First-principles data

formula, space group, case, theory, remark, result
SrLu₂S₄, Fd3̄m, -, SOGGA, -, formation energy per atom -2.0 eV per atom
Ga6AlP3Bi4, R3m, -, DFT (PBEsol), without LO-TO splitting, highest-frequency Γ mode without LO–TO splitting 344 cm-1
AlB₂N₃, P3m1, under 1.5 GPa pressure, DFT (PBEsol), -, average volume per atom 7 Å³/atom
BaMgAuGa₂, Imm2, -, hybrid DFT (HSE06), -, calculated bandgap 0.0 eV
GaNbF6, Fm-3m, -, SevenNet-0 (machine-learned potential), without LO-TO splitting, highest-frequency Γ mode without LO–TO splitting 626 cm-1
La₂Zn₂PSbO₂, P4mm, +3% [100] uniaxial strain, DFT-LDA, -, strain-induced change in total energy 6.583 meV atom⁻¹; axial stress under uniaxial loading (tensile positive) 3.733 GPa
CdHg₂Zn₂Se₅, I4̄m2, -, DFT (PBEsol), -, bulk elastic modulus 56 GPa
RhPtAs, F4̄3m, -, hybrid DFT (HSE06), -, calculated bandgap 0.0 eV
HfNiBi, F4̄3m, ε_biax = +1.5% in the (110) plane, DFT (r2SCAN), -, density of electronic states g(E) within roughly 0.2 eV on either side of the Fermi level 0.576 states/eV per atom; avg. Fermi velocity vF 4.950 10⁵ m/s; strain-induced change in total energy 4.330 meV atom⁻¹; mean in-plane stress σ∥ (positive = tensile) 2.231 GPa
BaSrTiSe₄, P2₁/m, -, DFT (r2SCAN), -, average volume per atom 31 Å³/atom
Y₃Au₂In, P4/mmm, ε_biax = +2% in the (100) plane, PET-OMat-S (machine-learned potential), -, min. optical phonon freq. at Γ (imag. as negative) 41.32 cm-1
LaNbSe4, I41/a, -, hybrid DFT (HSE06), -, calculated bandgap 1.5 eV
Ti2Pd2GeSi, R3m, -, HSE12s, -, calculated direct band gap 1.498 eV
CaLiLuIn, F4̄3m, -, DFT (PBEsol), -, bulk elastic modulus 42 GPa
NiPtAg₂O₄, P2/m, +1.5% [010] uniaxial strain, hybrid DFT (HSE06), -, a-axis length 6.171 angstrom; lattice constant b 2.975 angstrom; lattice parameter c 6.339 angstrom; ρ_calc 8.555 g/cc; mean nearest-neighbor separation 1.999 angstrom; shortest Ni–neighbor distance in the first coordination shell 1.903 angstrom
InGa₆As₇, I4̄m2, -, HISS, -, calculated bandgap 1.5 eV
Ti₂NbAlC₂, P6₃mc, -, DFT (PBEsol), -, intrinsic resistivity at 300 K 35 μΩ cm
HgTl2PbCl4, C2/m, -, hybrid DFT (HSE06), -, formation energy per atom -1.0 eV per atom
TaVW2, P2/m, on the lattice of TaNbW2, DFT (r2SCAN), -, electron-phonon coupling constant λ 0.651; electron MFP at 300 K 5.748 nm
3R-Lu₂CCl₂, -, under 4.5 GPa pressure, r²SCAN+D3(BJ), without LO-TO splitting, highest-frequency Γ mode without LO–TO splitting 581 cm-1
BaRh₂Sn, R3̄m, +0.75% [0001] uniaxial strain, TM, -, density of electronic states g(E) within roughly 0.2 eV on either side of the Fermi level 0.728 states/eV per atom; avg. Fermi velocity vF 4.137 10⁵ m/s
AlGa₁₁, Cm, -, DFT (r2SCAN), -, average volume per atom 22 Å³/atom
InTaSe₄, P2/c, +2% [100] uniaxial strain, hybrid DFT (HSE06), -, calculated bandgap 0.3 eV
Fe₄As₃PTe₄, P1, -, DFT (PBEsol), -, arithmetic mean of the Voigt and Reuss shear moduli 103.7 GPa; polycrystalline Young's modulus (Hill) 246.9 GPa; maximum phonon frequency at Γ (simulation cell) 405.5 cm-1; alloy formation enthalpy from the P21/c parent compounds FePTe and FeAsTe 5.218 meV atom⁻¹; VRH Poisson's ratio 0.190; polycrystalline longitudinal elastic wave velocity vl 5.812 km/s